Simulation summary

ClSb2Se in #166
functional: r²SCAN+rVV10
shear modulus: 14 GPa
modulus of elasticity in tension: 35 GPa

B5Fe12Si in #71
functional: r2SCAN meta-GGA
density: 7.18 g cm⁻³
energy relative to the most stable decomposition products: 102 meV per atom
atomisation energy per atom: 5.24 eV per atom
DOS at E_F: 0.60 per eV per atom

CaHgO2 in #166
functional: r2SCAN meta-GGA
density: 6.56 g cm⁻³
atomisation energy per atom: 3.98 eV per atom

La2O7Zr2 pyrochlore
functional: r2SCAN meta-GGA
r2SCAN high-frequency relative permittivity: 4.46

La2Rh6B in Fm-3m, (110) surface
functional: r2SCAN meta-GGA
work function φ: 3.65 eV

Ga3PdSc3 in #12
functional: r2SCAN meta-GGA
energy width of the hyperbolic regime: 0.00 eV
chroma C*: 8
perceptual lightness L*: 76
red–green coordinate a*: 0.00
CIELAB b*: 8
minimum principal-axis plasma energy ħω_p,min: 1.82 eV

Ba3O6Se in #148, gap: HSE06, wavelength: 198, thickness: 500
functional: an independent-particle absorption spectrum (r²SCAN, shifted to HSE06's gap)
calculated absorption onset relative to the band gap: 0.54 eV
index of refraction n for 198 nm light: 2.32
optical anisotropy Δn (198 nm): 0.076

Ag2S4SiZn in #7
functional: HSE06 hybrid DFT
calculated minimum direct band gap: 3.10 eV
calculated electronic band gap E_g with SOC included: 2.99 eV
measured: optical gap 3.28 eV

GaNbPt6 in #123
functional: isotropic Eliashberg theory in r²SCAN
isotropic Eliashberg T_c (r2SCAN): 0.0 K

NiSb2Zr6 in #189
functional: the Boltzmann equation for a metal (r²SCAN, scaled by Ziman's formula, with PBEsol's spin-orbit correction)
electrical resistivity due to phonon scattering at 77 K in the Ziman approximation, using r2SCAN with any correction for spin-orbit interaction: 9.20 μΩ-cm

Ba5O2Sb2 (110) in #46
functional: r²SCAN+rVV10
specific surface energy: 0.61 J/m2

CaMnTe2 in R-3m
functional: r2SCAN meta-GGA
density: 5.07 g cm⁻³
energy relative to the most stable decomposition products: 87 meV per atom
atomisation energy per atom: 3.64 eV per atom

Dy2Se2Te in #71, temperature: 300, mass of: Dy, mass: 45.0
functional: Boltzmann equation in r²SCAN, with Dy's mass set to 45
r2SCAN Boltzmann-transport lattice thermal conductivity κ_lat at 300 K, averaged over x, y and z, with the mass of one element artificially changed: 6.40 W/(m K)
phonon thermal conductivity κ_ph in the highest-κ direction at 300 K, from the Boltzmann equation with r2SCAN and a modified mass for one element: 7.49 W/(m K)
minimum over directions of the lattice thermal conductivity κ_l at 300 K from r2SCAN Boltzmann transport with mass substitution on one element: 4.31 W/(m K)
lattice thermal conductivity anisotropy κ_max/κ_min at 300 K with one element's mass changed (BTE, r2SCAN): 1.74
direction-averaged κ_L at 300 K without isotope scattering (r2SCAN phonon BTE, modified atomic mass for one element): 6.51 W/(m K)
average frequency-normalised phonon broadening at 300 K from Boltzmann transport in r2SCAN with a modified mass for one element: 2.39 %

BiO4Zr in #2
functional: HSE06 hybrid DFT
calculated band-gap energy: 2.51 eV

hexagonal InNi3
functional: r2SCAN meta-GGA
remark: the magnetic order is undecided
net spin moment: 0.00 Bohr magnetons per atom

AlO4Ta in #12
functional: strained cells' levels (r²SCAN, without spin-orbit coupling)
deformation potential E_def of the valence band: 1.7 eV

Ni2TaTe2 in #62
functional: r²SCAN+rVV10
heat of formation: -0.38 eV per atom

HgITe in #12
functional: r²SCAN+rVV10
net spin moment: 0.00 Bohr magnetons per atom

O6Pr3Sc in #148
functional: HSE06 hybrid DFT
mean atomic volume: 16.0 A^3/atom

O12Sc2Se4Sr in #2
functional: r²SCANh
high-frequency relative permittivity: 3.23
frequency of the lowest Γ-point optical mode: 24 cm^-1
highest Γ-point phonon frequency including LO–TO splitting: 906 cm^-1

Cr3Rh7 (201) in #12
functional: r2SCAN meta-GGA
specific surface energy: 2.53 J/m2

CN3Zr4 in #166
functional: r2SCAN meta-GGA
energy width of the hyperbolic regime: 0.00 eV
chroma C*: 57
perceptual lightness L*: 85
red–green coordinate a*: 6
CIELAB b*: 56
minimum principal-axis plasma energy ħω_p,min: 5.99 eV

CaGeSe2 in #166
functional: r²SCAN+rVV10
net spin moment: 0.00 Bohr magnetons per atom

Cu3Se2Te2V in #35
functional: r²SCAN+rVV10
r2SCAN-BTE phonon thermal conductivity at 300 K, maximised over all directions: 7.20 W/(m K)